DFT results

CuAsO2 (C2); r2SCAN meta-GGA; me*: 1.80 m0
NaSr3Mg8 (R3m); r2SCAN meta-GGA; plasma energy ħω_p: 3.92 eV; √⟨v_F²⟩: 5.37 ×10⁵ m/s; figure of merit ρ0λ: 19.3 ×10⁻¹⁶ Ω m²
NdAgAs2 (Pnma); r2SCAN meta-GGA; unscreened Drude plasma energy: 2.30 eV; smallest eigenvalue of the unscreened plasma frequency tensor: 0.74 eV; lowest plasmon frequency: 14.58 eV; opaque-surface solar absorptance α_sol: 54 %; visible light transmittance of a 10 nm film: 25 %; hyperbolic bandwidth: 0.07 eV
MnFeGa2 (Pmmm); r2SCAN meta-GGA; normalized volume derivative of the magnetic moment, (V/M)(dM/dV): 0.72; K: 120 GPa
Sc6MgTe2 (P-62m); r2SCAN meta-GGA; NN Sc–Mg separation: 2.84 Å; NN Sc–Te separation: 2.96 Å
Cs3PdF6 (P4/mnc); HSE06 hybrid DFT; calculated energy gap: 2.9 eV
Sr3Au2Sn7 (P2/m); r2SCAN meta-GGA; Sr-4d N(EF) per eV per Sr atom: 0.27; Au-5d N(EF) per eV per Au atom: 0.079; Sn-5s N(EF) per eV per Sn atom: 0.059; Sn-5p N(EF) per eV per Sn atom: 0.32
Sb3AsTe6 (P21/m); r²SCAN+rVV10; mean Bader basin volume V_Bader of Sb: 26.3 Å³; mean Bader basin volume V_Bader of As: 23.9 Å³; mean Bader basin volume V_Bader of Te: 38.9 Å³
AgZnGaSe3 (Cm); HSE06 hybrid DFT; calculated Eg^dir: 1.18 eV; calculated band gap including spin-orbit coupling: 1.14 eV
Ti4Al2CN (P-3m1); r2SCAN meta-GGA; mean Bader basin volume V_Bader of Ti: 10.1 Å³; mean Bader basin volume V_Bader of Al: 21.6 Å³; mean Bader basin volume V_Bader of C: 12.6 Å³; mean Bader basin volume V_Bader of N: 11.4 Å³
Na2Li2SrBi2 (R-3m); r²SCAN+rVV10; me*: 0.10 m0
HfNbCN (R3m); r2SCAN meta-GGA; E_f: -1.2 eV/atom
K2NaSnCl5 (Cmc21); r²SCAN+rVV10; calculated direct band gap with SOC: 2.69 eV
CsGaNpBr6 (P312); r²SCAN+rVV10; electron effective mass in the ab plane: 34 m0; c-axis electron effective mass: 21 m0
Ac3CuGa2O9 (P-3m1); r2SCAN meta-GGA; magnetic moment per atom: 0.0 μ_B/atom
Sn2SiS4 (P21/m), 119Sn Mössbauer resonance; r²SCAN+rVV10; average Mössbauer isomer shift (IS) referenced to CaSnO3 or SnO2: 3.67 mm/s